DFT results

When Si: silicon with 3 B added and 2 Si removed, in charge state −1, structure d26f19 is calculated with PBEsol, the energy from the start is -0.83 eV.